First-principles data

formula; case; method; remark; result
clean NiAl(110) slab; "S atom (in OS; bonded to O, and to Ni and Al of the surface) of reacted SOCl2 (split into OS (on Al and Ni) and 2 × Cl (on Al and Ni)), coverage 1.08 per nm²"; r²SCAN ΔSCF on r²SCAN+rVV10 geometries; "not checked against measurements; other products may be lower"; "core-level S 2p3/2 binding-energy shift (relative to S bonded to O and 2 Cl in gaseous SOCl2, after adding the adsorbate-free surface's work function) -6.97 eV; initial-state part of the S 2p3/2 shift (relative to S bonded to O and 2 Cl in gaseous SOCl2, after adding the adsorbate-free surface's work function) -3.43 eV; final-state (screening) part of the S 2p3/2 shift (relative to S bonded to O and 2 Cl in gaseous SOCl2, after adding the adsorbate-free surface's work function) -3.54 eV"
P at the Σ3 (111)[1-10] symmetric tilt grain boundary in bcc Mo; interstitial, 5.82 solute atoms per nm²; PBEsol + Landauer transport; "the same calculation in r2SCAN missed its lab check on pure metals' clean boundaries; the solute changed the boundary's structure; may not be converged"; "specific resistance added to the clean boundary's 0.349 fΩ m²; specific resistance 1.12 fΩ m²; mean electron reflection probability 58.4 %; Landauer conductance per area 0.5203 ×10¹⁵ S/m²"